W2MoGe2Si4 in Fmm2 by PET-OMAD-S (machine-learned potential) (remark: without LO-TO splitting) => highest optical phonon frequency at Γ 389 1/cm
yttrium scandium indium nitride (Y2ScInN4) in R-3m, rhombohedral by SevenNet-l3i5 (machine-learned potential) (remark: without LO-TO splitting) => highest optical phonon frequency at Γ 586 1/cm
TiVGe2Si2 in F222 by PBEsol (remark: without LO-TO splitting) => highest optical phonon frequency at Γ 374 1/cm
Co2AgCu intermetallic in Cm, monoclinic by EAM (force field) (remark: without LO-TO splitting) => highest optical phonon frequency at Γ 261 1/cm
CdGeN2 (cadmium germanium nitride) in P3m1, trigonal by MACE-MPA-0 (machine-learned potential) (remark: without LO-TO splitting) => highest optical phonon frequency at Γ 738 1/cm
In3Se2S in Cm by PET-OMat-S+D3(BJ) (machine-learned potential) (remark: without LO-TO splitting) => highest optical phonon frequency at Γ 286 1/cm
tantalum niobium phosphide (TaNbP2) in Pmm2, orthorhombic by MACE-MPA-0 (machine-learned potential) (remark: without LO-TO splitting) => highest optical phonon frequency at Γ 307 1/cm
MoCrCN in P-6m2, hexagonal by PET-OMat-S (machine-learned potential) (remark: without LO-TO splitting) => highest optical phonon frequency at Γ 713 1/cm
cadmium mercury zinc sulfide (CdHgZn3S5) in R3m, rhombohedral by PBEsol (remark: without LO-TO splitting) => highest optical phonon frequency at Γ 334 1/cm
Pb3S2Se in Immm, orthorhombic by PBEsol (remark: without LO-TO splitting) => highest optical phonon frequency at Γ 203 1/cm
yttrium scandium gallium nitride (Y2ScGaN4) in R3m, rhombohedral by PBEsol (remark: without LO-TO splitting) => highest optical phonon frequency at Γ 606 1/cm
SnPbSSe in R3m, rhombohedral by PET-OMAD-S (machine-learned potential) (remark: without LO-TO splitting) => highest optical phonon frequency at Γ 183 1/cm